DFT results

ordered LiTa0.125Nb0.875O3 (space group R3, no. 146) by PBE0 -> density 5.01 g cm⁻³
NaTlBi4 (space group Cmcm), (010) surface by r²SCAN -> ΔE_H* (r2SCAN) 0.56 eV
NiMo2P (11-2) (space group P21/m, no. 11), spin-unpolarized by r²SCAN -> γ_surf 1.8 J/m2
AgPr2KS4 (space group Cmcm, no. 63) by r²SCAN+rVV10 -> ΔHf -1.8 eV/atom
alpha-gallia (space group R-3c, no. 167), ion: Cu, by: interstitial, directions: 1 by r²SCAN (on a learned potential's structures, which DFT didn't relax again where its forces were small, with any size correction from that potential's own relaxations) -> interstitial Cu migration barrier along the lowest-energy path 1.264 eV
ZnMg2O3 (space group P-3m1, no. 164) by r²SCAN -> splitting between the lowest and next conduction bands at the conduction band minimum 3.47 eV, smallest separation ΔE_min to the next band for near-edge hole states 0.00 eV, hole effective mass in the lightest direction 2.15 mₑ, hole effective mass in the heaviest direction 5.95 mₑ, absolute VBM offset between spin channels 0.00 eV, splitting between the top two valence bands at the VBM 0.00 eV
WTa3 (space group Immm, no. 71) by revTPSS -> atomic volume 17 A^3/atom
Ba2ScO4 (space group I4/mmm) by r²SCAN -> ΔHf -3.0 eV/atom
SrThO3 (strontium thorate) (space group Pnma, no. 62) by r²SCAN -> density 7.19 g cm⁻³, E_compound − E_competing phases 76 meV per atom, E_coh per atom 6.88 eV/atom [experiment: density 7.07 g/cm³ (orthorhombic perovskite, theoretical density)]
CO (space group Pnma), (310) surface by r²SCAN+rVV10 -> γ_surf 0.1 J/m2
In(TeO3)F (space group P21/c), (100) surface by HSE06, as a correction to r²SCAN+rVV10 -> HSE06 E_vac − E_VBM at the most stable surface 7.77 eV, electron affinity χ calculated with HSE06 3.34 eV
Ta2Te (space group P4/nmm, no. 129) by vdW-DF-cx -> net magnetic moment μ 0.0 μ_B/atom
In2ZnAg2S5 (space group I-42d, no. 122) by r²SCAN -> net magnetic moment μ 0.0 μ_B/atom
Au9Sn (space group C2/m) by r²SCAN -> net magnetic moment μ 0.0 μ_B/atom
chalcopyrite magnesium silicon diphosphide by the study of doping limits (r²SCAN, against HSE06's band edges) -> n-type pinning energy below the CBM -0.44 eV, Fermi-level limit for hole doping, measured upward from the top of the valence band 0.29 eV
Sr2HfS4 (space group Pbca) by HSE06 with spin-orbit coupling -> difference between the direct and fundamental band gaps (HSE06+SOC) 0.00 eV, HSE06 band gap reduction due to spin-orbit coupling 0.05 eV